DFT results

Task: estimate the PBEsol on HSE06 geometries result for Pt on Zr's site in monoclinic ZrO2 (space group P21/c) (charge -1, spin 1/2, about C1 symmetry, nucleus: Pt with 6 O at 1.98 to 2.29 Å, part of the defect and with the most spin) (remark: this charge is never the stable one).
Answer: net spin on the atom (in its Voronoi cell) 0.582 electrons

Q: What does HSE give for Ge on La's site next to interstitial H in hexagonal La2O3 (space group P-3m1) (charge +1, spin 1/2, about Cs symmetry, nucleus: La with 7 O at 2.34 to 2.68 Å, 3.46 Å from the atom with the most spin, mean of 2 alike) (remark: this charge is never the stable one; the isotropic part lacks core polarization)?
A: The isotropic ¹³⁹La hyperfine coupling a is 16.7 MHz and the axial ¹³⁹La hyperfine coupling b (A∥ = a + 2b) is 0.84 MHz.

Q: What does r²SCAN give for nitrogen on the oxygen site (N_O) in anatase (O2Ti) (total magnetization (μB): 0 for q = +5, 1 for q = +4) (remark: it has rearranged away from the named sites; one charge is never the lowest (negative U); the host also self-traps holes; such energies were too low in their lab check)?
A: The vertical emission energy if radiative (hole capture at charge +4) is 0.12 eV.

Task: estimate the r²SCAN-D4//ωB97X-D3(BJ) result for the product complex of the gas-phase protolysis Ti(N(CH3)2)3Cp + N2H4 → Ti(N(CH3)2)2(NH2NH)Cp + HN(CH3)2 (S = 0) (remark: not checked against measurements).
Answer: enthalpy at 298 K relative to the separated reactants -50.4 kJ/mol

Task: estimate the r²SCAN result for selenium on the arsenic sublattice at the As-core Lomer dislocation in AsGa (space group F-43m) (Burgers vector 1/2⟨110⟩, line along ⟨110⟩, glide plane (001), core structure: 5/7 ring, one defect per 16.0 Å of line) (remark: the crystal between the cell's cores is strongly sheared).
Answer: distance from Se to its nearest atom (in the bulk, charge +1) 2.56 Å and Löwdin charge of Se (in the bulk, charge +1) 0.00 e

Q: What does r²SCAN ΔSCF on r²SCAN+rVV10 geometries give for a surface O atom (bonded to Hf, and to C of the adsorbate; 0.6 Å above the adsorbate-free surface's top heavy atom) beside intact adsorbed Cr(CO)6 on hydroxylated m-HfO2(-111) slab with 2.3 singly coordinated and 2.3 bridge-bonded OH groups per nm² of surface (surface concentration Γ = 0.76 nm⁻²) (remark: its lab check passed, but had no case like this; a bond of the surface opens)?
A: The initial-state part of the O 1s shift (relative to the substrate's own line) is 0.81 eV.

Q: What does HSE06 ΔSCF on r²SCAN+rVV10 geometries give for a C atom (in C12H10Co2O6; bonded to O and Co, and to N of the surface; one of 2 alike) of reacted dicobalt hexacarbonyl tert-butylacetylene (rearranged) on bare AlN(10-10) surface (surface concentration Γ = 0.59 nm⁻²) (remark: its lab check passed, but had no case like this; other products may be lower; less sure, as electrons probably drifted into a level that the hole pulls down)?
A: The core-level C 1s binding energy (from the vacuum level of the adsorbate-free surface, calibrated to one measured line) is 292.42 eV.

Q: What does PBEsol on rescaled r²SCAN geometries give for cleavage along a (111) plane doped with Pb at Rh sites in Rh (space group Fm-3m) (4.0 Pb atoms/nm² (1 per 4 primitive surface cells), charge-neutral supercell, cleaved between atomic layers 2.19 Å apart) (remark: not checked against measurements; may be of another magnetic state)?
A: The change in the rigid work of separation per Pb atom (from the pure crystal's) is -1.57 eV, the peak traction (in rigid separation, estimated at r2SCAN's peak opening) is 30.1 GPa and the relative change in the peak traction (from the pure crystal's, estimated at r2SCAN's peak opening) is -20.5 %.

Task: estimate the ωB97M-V//ωB97X-D3(BJ) result for the post-reactive complex in the gas-phase abstraction reaction of O atoms with Ta(CH3O)5 to give Ta(CH3O)4(HCHO) and OH (spin multiplicity 3) (remark: not checked against measurements).
Answer: enthalpy at 298 K relative to the separated reactants -139.8 kJ/mol

Task: estimate the optB86b-vdW on r²SCAN geometries result for the indium interstitial (In_i) in Si2Zr (space group Cmcm) (remark: not checked against measurements; it pushes an atom of Si off its site).
Answer: solution energy (against bulk In) 3.92 eV

Q: What does HSE give for the ruthenium interstitial (Ru_i) in cubic SZn (in the lowest-lying minimum on its diffusion path) (remark: not checked against measurements)?
A: The isotropic principal value of the elastic dipole (positive if it expands the crystal) (charge 0) is 5.6 eV.

Q: What does TASK on r²SCAN geometries give for R3m-phase InGaZnO4 doped on the Zn site at As/(As + Zn) = 11.1 at.% (1.4×10²¹ As atoms/cm³) (Ga/Zn layered crystal (distinct Ga and Zn layers), neutral dopant superlattice, pristine r2SCAN lattice constants, dopant site symmetry 1, without spin-orbit coupling) (remark: not checked against measurements; another form is close in energy, and other methods may prefer it)?
A: The shift of the valence band edge on doping (aligned at the host's cores) is 0.016 eV, the spectral weight kept by the valence band edge is 53 %, the share of the valence band edge on As is 0.3 %, the shift of the conduction band edge on doping (aligned at the host's cores) is 0.132 eV, the spectral weight kept by the conduction band edge is 84 % and the share of the conduction band edge on As is 3.8 %.

Task: estimate the r²SCAN-D4/SMD//B3LYP-D4 result for Ti–N bond cleavage in Ti(OH)3-NHTi(OH)3 (a cluster model of an oxidized titanium nitride surface) by HBr in aqueous solution (3 more waters included explicitly, 1 mol dm⁻³ etchant with its components already associated, metal first takes up the new ligand) (remark: this method missed its lab check; the change with temperature is unreliable; rough, as its top isn't a saddle; the metal has fewer neighbors than in many solids, so may react far more easily than its film; the metal may hold too few waters; ωB97M-V's barriers on metals are below measured ones; forms with a further bridge, which can be much lower, were left out).
Answer: log10 of the Eyring rate per bond in s⁻¹ (80 °C, 1 mol/L of preassociated etchant) 8.7

Q: What does HSE give for a complex of the hydrogen interstitial and carbon on the boron site (H_i–C_B) in h-BN (at the measured lattice, charge +1, spin 1/2, about C3v symmetry, nucleus: B with 3 N at 1.44 to 1.46 Å, 4.59 Å from the atom with the most spin, mean of 3 alike) (remark: this charge is never the stable one)?
A: The quadrupole coupling eQVzz/h of ¹¹B is 3.70 MHz, the field-gradient asymmetry η is 0.12, the net spin on the atom (in its Voronoi cell) is 0.000 electrons and the net p spin on the atom (in its PAW sphere) is -0.001 electrons.

Q: What does HSE give for Mg on Ga's site next to interstitial Ga in beta-Ga2O3 (space group C2/m) (in its lowest form at each charge) (remark: a charge isn't stable at this strain; not checked against measurements)?
A: The change in formation energy at +2% biaxial strain in the (001) plane (charge 0) is -248 meV.

Task: estimate the RPBE//rev-vdW-DF2 result for the reaction H2O* + O* → 2 OH* on Si-terminated HfSi(210) (axes b < c < a).
Answer: activation barrier from the separately adsorbed reactants 0.55 eV

Task: estimate the dielectric-dependent range-separated hybrid r²SCAN result for Zr_Mo with adjacent adsorbed H in monolayer 2H-MoSe2 without substrate (remark: the same atoms are lower as another defect; such values missed their lab check).
Answer: transition level above valence band (0/-1) 0.96 eV, transition level below conduction band (0/-1) 1.48 eV and transition level relative to the vacuum level (0/-1) -5.03 eV

Q: What does B3LYP-D4/C-PCM with 12 explicit outer waters give for [La(C5H7O2)(OH)(H2O)5]+ in aqueous media (dodecahedral, singlet, ligand bound by 2 carbonyl O; ligand, in any protonation state: acetylacetonate)?
A: The mean bond length from La to the ligand's carbonyl O is 2.538 Å, the mean bond length from La to hydroxide is 2.447 Å, the mean bond length from La to water is 2.699 Å, the number of hydrogen bonds donated to the outer waters is 9 and the number of hydrogen bonds accepted from the outer waters is 8.

Q: What does HSE give for the (V_O + S) complex near the SiO2/4H-SiC interface, polar faces (0.7 Å into the a-SiO2 from interface 2, (000-1) C face of 4H-SiC in contact with SiO2) (remark: one site in one model; this method missed its lab check)?
A: The isotropic C-13 hyperfine coupling of the atom with the most spin (charge state -1) is 209.2 MHz.

Q: What does LAK on r²SCAN geometries give for a Ga atom (bonded to 5 O; 3.07 Å from the defect) at interstitial H (charge +1; as a hydroxyl; nearest metals Ga at 2.4 Å, Ga at 2.4 Å, Ga at 3.0 Å, Ga at 3.1 Å and In at 3.4 Å) in amorphous indium-gallium oxide (1:2 In:Ga) (remark: such values missed their lab check; a learned potential made the glass)?
A: The quadrupole coupling C_Q of ⁷¹Ga is -24.8 MHz.

Q: What does r²SCAN+rVV10 give for the reaction CCTBA → CO* + C11H10Co2O5* (dissociative adsorption) on bare Ir(111) (1.02 nm² cell) (remark: not checked against measurements)?
A: The adsorption energy before reaction (negative if bound) is -0.89 eV and the reaction energy (from the separated reactants to the product) is -3.55 eV.

Task: estimate the LAK on r²SCAN geometries result for an O atom (bonded to 2 In and 2 Zn; 3.60 Å from the defect) at interstitial H (charge +1; as a hydroxyl; nearest metals Zn at 2.2 Å, In at 2.5 Å, Zn at 2.5 Å, In at 2.5 Å and In at 2.6 Å) in amorphous In-Ga-Zn oxide (In:Ga:Zn = 5:1:6) (remark: such values missed their lab check; a learned potential made the glass).
Answer: quadrupole coupling C_Q of ¹⁷O 3.14 MHz

Task: estimate the r²SCAN on HSE06 geometries result for a complex of phosphorus on the nitrogen site and lithium on the gallium site (P_N–Li_Ga) in wurtzite GaN (space group P63mc) (charge +1, spin 1/2, about C1 symmetry, nucleus: Ga with 3 N at 1.92 to 1.95 Å and 1 P at 2.33 Å, 2.33 Å from the atom with the most spin, mean of 2 alike) (remark: this charge is never the stable one).
Answer: quadrupole coupling eQVzz/h of ⁶⁹Ga 23.3 MHz and net spin on the atom (in its Voronoi cell) 0.027 electrons

Q: What does DD-r²SCAN give for Co on Ge's site in rutile GeO2 (space group P42/mnm) (net spin 0 μB at charge -1 and 1 μB at charge -2, in a metastable form at charge -2) (remark: a lower electronic state was found)?
A: The transition level above valence band (-1/-2) is 4.05 eV and the transition level below conduction band (-1/-2) is 0.95 eV.

Q: What does r²SCAN+rVV10//rev-vdW-DF2 give for the MoSi2(110) surface step SiH2I2(a) → SiH2I(a) + I(a) (tetragonal phase, Mo/Si-terminated) (remark: the same calculation in rev-vdW-DF2 missed its lab check; it probably has a faster way to split; further bonds break past the saddle)?
A: The activation barrier from the adsorbed reactant is 0.16 eV and the energy of the transition state relative to the gas-phase reactant is -2.59 eV.

Q: What does PBE0-D3(BJ)/SMD//B3LYP-D4 give for Si-O bond breaking by HF(aq) in SiO2 modeled as a Si(OH)3-OSi(OH)3 cluster (with 4 extra explicit water molecules and 1 M etchant, via an associative route) (remark: this method missed its lab check; the change with temperature is unreliable)?
A: The log10 of the Eyring rate per bond in s⁻¹ (80 °C, 1 mol/L of etchant) is 2.9.

Q: What does r²SCAN ΔSCF on r²SCAN+rVV10 geometries give for a Si atom (bonded to 3 Cl, and to N of the surface) of intact adsorbed Si2Cl6 on distorted, bare (100) slab of cubic TaN (surface concentration Γ = 0.65 nm⁻²) (remark: its lab check passed, but had no case like this; the thin slab distorts; the surface is metastable, as it has a lower form; partly dissociated, with a bond stretched by over 18%; the slab is probably too thin, so it may be 0.4 eV off)?
A: The core-level Si 2p3/2 binding energy (from the Fermi level, calibrated to one measured line) is 100.93 eV.

Task: estimate the r²SCAN+rVV10//rev-vdW-DF2 result for the dissociation of adsorbed CH3CH2I into adsorbed CH2CH2I and H on PF3-precovered Mo(110) (3.6 PF3 per nm²) (simulation cell of 1.12 nm² in the surface plane) (remark: the same calculation in rev-vdW-DF2 missed its lab check on clean surfaces' barriers; any barrier to entering the layer is left out; the saddle is mainly another motion than the bond's breaking; further bonds break past the saddle).
Answer: energy of the transition state relative to the gas-phase reactant -1.62 eV

Task: estimate the transition-state theory with Eckart tunneling on PW6B95-D3(BJ)//ωB97X-D3(BJ) result for SiCl3NH2 + NH3 → SiCl2(NH2)2 + HCl (gas-phase protonolysis) (remark: the same calculation in ωB97M-V missed its lab check on rates).
Answer: log10 of the rate constant in cm³ molecule⁻¹ s⁻¹ (100 °C, high-pressure limit) -19.6, log10 of the rate constant in cm³ molecule⁻¹ s⁻¹ (200 °C, high-pressure limit) -18.5, log10 of the rate constant in cm³ molecule⁻¹ s⁻¹ (300 °C, high-pressure limit) -17.7 and log10 of the rate constant in cm³ molecule⁻¹ s⁻¹ (400 °C, high-pressure limit) -17.1

Task: estimate the r²SCAN result for an O atom (neighbours Ga at 1.92 Å (which has 4 O), Ga at 1.93 Å (4 O), Zn at 2.22 Å (4 O), Zn at 2.25 Å (4 O); 1.72 Å from the defect) at an O vacancy (charge +2; the missing O was bonded to 2 Ga and 1 Zn; nearest metals Ga at 2.0 Å, Zn at 2.1 Å, Zn at 2.7 Å, Ga at 3.2 Å and Ga at 3.2 Å) in amorphous In-Ga-Zn-O (In:Ga:Zn = 2:3:1) (remark: such values missed their lab check; a learned potential made the glass; includes a lasting rearrangement of the glass).
Answer: quadrupole coupling C_Q of ¹⁷O 3.13 MHz and field-gradient asymmetry η 0.36

Q: What does HSE give for an interstitial O2 molecule in amorphous In-Ga-Zn oxide (In:Ga:Zn = 4:2:3) (at a site beside a void where it rests at charge 0 as a triplet O2 molecule, with O bonded to Zn at 2.32 Å, Zn at 2.37 Å, and O bonded to Zn at 2.23 Å, Fermi level at the conduction band minimum, against O2 gas) (remark: a learned potential made the glass; not checked against measurements, and a related check on crystals missed; without dispersion; one site in one model)?
A: The formation energy (charge -2) is 0.48 eV.

Task: estimate the LC-ωPBE-D3(BJ)/SMD//B3LYP-D4 result for the reaction of H3O⁺(aq) with the ZrO2 model cluster ZrF3-OZr(OH)3 that hydrolyzes the Zr–O bond (3 extra explicit H2O, [etchant] = 1 M, hydrolysis pathway) (remark: this method missed its lab check; the change with temperature is unreliable; the metal has fewer neighbors than in many solids, so may react far more easily than its film; the metal may hold too few waters; ωB97M-V's barriers on metals are below measured ones; forms with a further bridge, which can be much lower, were left out).
Answer: log10 of the Eyring rate per bond in s⁻¹ (80 °C, 1 mol/L of etchant) 4.9 and log10 of the Eyring rate per bond in s⁻¹ (160 °C, 1 mol/L of etchant) 6.4